{"compound": "bare W(110) versus amorphous Si3N4 with 4.3 NH2 and 4.3 NH per nm²", "system": "initial uptake of HfCl4 after the inhibitor dichlorodimethylsilane (100 Pa; a full layer wherever it stays), precursor at 10 Pa", "method": "transition-state theory on rev-vdW-DF2//r²SCAN+rVV10 (no better than guessing on published processes)", "remark": "this method missed its lab check on sticking probabilities; first steps on ideal surfaces, not a film's selectivity; one patch of a glass that a learned potential made; the limits are for a further step that takes 1 s or no time; the slab has a lower form; this approach missed its lab check on selectivity; uptake on W(110) is rough", "lower limit of log10 r_uptake(W(110)) − log10 r_uptake(Si3N4) at 150 °C": 6.5, "lower limit of log10 r_uptake(W(110)) − log10 r_uptake(Si3N4) at 250 °C": 3.1, "lower limit of log10 r_uptake(W(110)) − log10 r_uptake(Si3N4) at 350 °C": 0.7, "upper limit of log10 of the uptake rate on W(110) over that on Si3N4 at 150 °C": 17.3, "upper limit of log10 of the uptake rate on W(110) over that on Si3N4 at 250 °C": 15.1, "upper limit of log10 of the uptake rate on W(110) over that on Si3N4 at 350 °C": 13.2}